First-principles data

- tetragonal LuPt<sub>2</sub>Ni in P4/mmm: r2SCAN density of states within about 0.2 eV of the Fermi level 0.581 states/eV per atom, mean Fermi velocity 3.589 10⁵ m/s, spin polarisation near the Fermi level -65.40 %, largest spin moment on one atom 0.512 μB
- P2S3 in Pnma: CAM-B3LYP calculated band gap 3.80 eV
- rhombohedral MgGa<sub>2</sub>GeO<sub>6</sub> in R-3: DD-RSH-CAM calculated smallest direct gap 7.271 eV, median energy of the optical transitions 14.42 eV
- tetragonal MgMn<sub>4</sub>Se<sub>2</sub>Te<sub>3</sub> in I-4m2, no spin: PBEsol volume 22.1 Å³ per atom
- trigonal Ta<sub>3</sub>Nb<sub>2</sub>CrC<sub>6</sub> in P3m1: PET-OMat-S (machine-learned potential) shear modulus (Hill average) 166.6 GPa, Young's modulus (Hill average) 415.6 GPa, elastic constant C11 500.0 GPa, elastic constant C12 162.3 GPa, elastic constant C13 180.7 GPa, elastic constant C33 422.0 GPa
- tetragonal ZrPdAg in I4mm: HSE06 formation energy -0.55 eV per atom
- triclinic ScAu<sub>3</sub>O<sub>6</sub> in P-1: DD-PBE0 calculated band gap 2.16 eV
- beta-molybdenum disilicide in P6<sub>2</sub>22, +0.8% biaxial strain in the (10-10) plane: M06-SX calculated smallest direct gap 1.367 eV
- ZnCd3S4 in I-42m: PBEsol formation energy -0.68 eV per atom
- monoclinic ordered Hf<sub>0.5</sub>Zr<sub>0.5</sub>VSe<sub>4</sub> in P2/m, at 1 GPa: HSE06+D3(BJ) net magnetic moment 0.19 μB per atom
- triclinic Si<sub>2</sub>SO<sub>3</sub> in P1, P1 order with 42% unlike pairs: PBEsol energy relative to the C2 order with 54% unlike pairs 7.130 meV/atom
- Al2PSb in I-42d, -0.8% uniaxial strain along [100]: PBEsol (remark: doubtful) mean electron effective mass 0.37 electron masses